Computed values

the (201) Ta4Re3Pd surface in P4/mmm was studied in r2SCAN, where its E_vac − EF equals 4.3 eV.

Within rev-vdW-DF2, the (01-11) tin ditelluride surface in P-3m1 is found to have an E_vac − EF of 5.0 eV.